We ran DFT (r2SCAN) on the 119Sn Mössbauer spectrum of AgGaSn in Imm2 and found that its Sn Mössbauer isomer shift with respect to CaSnO3 or SnO2 is 2.44 mm/s, its Mössbauer quadrupole splitting of tin is -0.44 mm/s, its Sn-site V_zz is 4.95 ×10²¹ V/m² and its η of the EFG at Sn is 0.67.
We ran DFT (r2SCAN) on Rh8La2As in Amm2 and found that its La-5d N(E_F) per eV per La atom is 0.41, its La-4f N(E_F) per eV per La atom is 0.076, its Rh-4d N(E_F) per eV per Rh atom is 1.08, its As-4s N(E_F) per eV per As atom is 0.032 and its As-4p N(E_F) per eV per As atom is 0.34.
When RbNpN2 in C2/m is calculated with r2SCAN shifted to the HSE06 gap, the theoretical absorption onset energy minus bandgap is 0.03 eV, the direct absorption onset at α = 10 μm⁻¹ is 2.46 eV, the absorption coefficient at 589 nm from direct transitions is 0.00 per μm and the ideal solar cell efficiency η (thickness L = 0.5 μm, direct absorption) is 19.3 %.
We ran DFT (r2SCAN) on iridium-193 Mössbauer spectra of InIrRuTi in F-43m and found that its δ(Ir) relative to metallic Ir is -0.25 mm/s and its Mössbauer quadrupole splitting of iridium is 0.00 mm/s.
When SrPdPtGe2 in I-4m2 is calculated with DFT (r2SCAN), the Sr-4d N(E_F) per eV per Sr atom is 0.45, the Pd-4d N(E_F) per eV per Pd atom is 0.37, the Pt-5d N(E_F) per eV per Pt atom is 0.47, the Ge-4s N(E_F) per eV per Ge atom is 0.056 and the Ge-4p N(E_F) per eV per Ge atom is 0.49.
We ran DFT (r2SCAN) on Mg3Ga9Al2 in Immm and found that its shear modulus is 17.6 GPa, its Young's modulus E is 48.1 GPa, its Poisson's ratio is 0.37, its crystallographic density D_x is 4.92 g/cc, its bulk modulus is 61.7 GPa and its elastic anisotropy (universal index) is 0.69.
When Ir2MnTi3 in P4/mmm is calculated with DFT (r2SCAN), the reflectance (λ = 450 nm) is 55 %, the reflectance (λ = 550 nm) is 57 %, the reflectance (λ = 633 nm) is 57 % and the reflectance (λ = 650 nm) is 57 %.
We ran DFT (r2SCAN) on NiAs-type RhBi in P63/mmc and found that its shear modulus is 46.2 GPa, its Young's modulus E is 124 GPa, its Poisson's ratio is 0.34, its crystallographic density D_x is 12.3 g/cc, its bulk modulus is 128 GPa and its elastic anisotropy (universal index) is 0.57. As measured, it has a density of 12.5 g/cm³ (powder, 293 K, annealed at 250 C, immersion in CCl4).
When MnZr3S6 in Cmc21 is calculated with DFT (r2SCAN), the net magnetization is 0.3 μB/atom.
When CrAg3F7 in Cm is calculated with r2SCAN+U, the ρλ figure of merit along the worst transport axis is 816 ×10⁻¹⁶ Ω m² and the degree of spin polarization of the current is 100 %.
When YCu2O4 in I41/a is calculated with DFT (r2SCAN), the Bader volume averaged over Y sites is 11.8 Å3, the Bader volume averaged over Cu sites is 9.2 Å3 and the Bader volume averaged over O sites is 11.4 Å3.
We ran DFT (r2SCAN) on AlGa4Zn3 in R-3m and found that its mean atoms-in-molecules (AIM) charge on Zn is 0.03 e, its mean atoms-in-molecules (AIM) charge on Ga is -0.24 e and its mean atoms-in-molecules (AIM) charge on Al is 0.85 e.
We ran DFT (r2SCAN) on Ni6Zr5Mg in Immm and found that its formation energy per atom is -0.3 eV atom⁻¹.
When Au4Mg4Ba3 in Immm is calculated with DFT (r2SCAN), the bulk modulus B_0 is 42 GPa.
When Sn2YSe4 in Cmcm is calculated with r2SCAN+rVV10, the Bader volume averaged over Y sites is 16.2 Å3, the Bader volume averaged over Sn sites is 20.9 Å3 and the Bader volume averaged over Se sites is 31.4 Å3.
When C6H4Ag2N2O5 in P2_1/c is calculated with r2SCAN+rVV10, the formation energy per atom is -0.5 eV atom⁻¹.
When ordered NiGe0.75Si0.25 in P2_1/m is calculated with DFT (r2SCAN), the elastic stiffness C11 is 244 GPa, the elastic stiffness C12 is 154 GPa, the elastic stiffness C13 is 104 GPa, the elastic stiffness C22 is 205 GPa, the elastic stiffness C23 is 120 GPa and the elastic stiffness C33 is 209 GPa.
We ran DFT (r2SCAN) on Al2Cu2Sc in I4/mmm and found that its volume is 16 Å^3/atom.
We ran DFT (r2SCAN) on Zr2Ti4Co3N3 in C2/c and found that its formation energy per atom is -1.1 eV atom⁻¹.
When MnZn2S3 in Cc is calculated with DFT (r2SCAN), the m_e* at 5° from the (100) plane normal is 0.77 mₑ, the effective mass of electrons along the crystallographic b axis is 0.83 mₑ and the electron effective mass at 5° from the c axis is 1.0 mₑ.
We ran r2SCAN+U on Ni2Fr3F7 in I4/mmm and found that its VB1–VB2 splitting in the spin channel of the VBM is 0.00 eV.
We ran DFT (r2SCAN) on Sr3Pd8Zn in R3m and found that its hyperbolic bandwidth is 0.00 eV and its average interband contribution to Im(ε) in the 800–2500 nm range is 36.
We ran r2SCAN+U on IrTiFeO6 in P-31c and found that its mean atoms-in-molecules (AIM) charge on Fe is 1.99 e, its mean atoms-in-molecules (AIM) charge on Ti is 2.37 e, its mean atoms-in-molecules (AIM) charge on Ir is 2.00 e and its mean atoms-in-molecules (AIM) charge on O is -1.06 e.
We ran r2SCAN+U shifted to the HSE06 gap on K2NaMnO4 in Fddd and found that its n (E ∥ a, λ = 589 nm) is 1.81, its refractive index along the b axis at 589 nm is 1.83 and its n_c(589 nm) is 1.81.
When PbCs2As2S6 in P-3m1 is calculated with r2SCAN+rVV10, the ε″ (interband, 0.5 eV) is 0.07, the ε″ (interband, 0.75 eV) is 0.88, the ε″ (interband, 1 eV) is 3.0, the ε″ (interband, 1.25 eV) is 3.9, the ε″ (interband, 1.5 eV) is 4.6 and the ε″ (interband, 2 eV) is 4.1.
When IrF3 in Fd-3m is calculated with hybrid DFT (HSE06), the theoretical VBM–CBM gap is 3.5 eV.
When FeZnCuLaO6 in Pc is calculated with r2SCAN+U, the largest sphere-integrated spin magnetic moment is 3.22 μ_B and the energy of the lowest competing magnetic order relative to the lowest altermagnetic order is -10 meV per magnetic atom.
When Li2FeVP4O14 in P1 is calculated with r2SCAN+U, the mean Fe spin moment together with the spin it induces in its surroundings is 5 μ_B and the mean V spin moment together with the spin it induces in its surroundings is 2 μ_B.
When Ta4SiC2As in P-6m2 is calculated with DFT (r2SCAN), the average interband contribution to Im(ε) in the 800–2500 nm range is 32.
When Al3CoZr2 in R-3m is calculated with DFT (r2SCAN), the plasma frequency ω_p is 2.55 eV, the root-mean-square Fermi velocity is 2.82 ×10⁵ m/s, the bulk resistivity × electron mean free path is 23.4 ×10⁻¹⁶ Ω m², the lowest free-carrier plasma energy is 2.31 eV, the maximum Drude plasma frequency is 2.96 eV and the resistivity × MFP along the best axis is 17.7 ×10⁻¹⁶ Ω m².
We ran r2SCAN+rVV10 on SrC4O4·3H2O in P-1 and found that its E_hull is 165 meV atom⁻¹, its cohesive energy is 4.89 eV atom⁻¹ and its crystallographic density D_x is 2.41 g/cc.
When chalcopyrite zinc silicon phosphide in I-42d is calculated with DFT (r2SCAN), the per-atom electron population of the occupied Zn(3d) states is 10, the zinc 3d band centre (filled states only, valence band top at zero) is -6.78 eV, the per-atom electron population of the occupied Si(3p) states is 2.4, the per-atom electron population of the occupied P(3p) states is 4.1 and the phosphorus 3p band centre (filled states only, valence band top at zero) is -3.16 eV.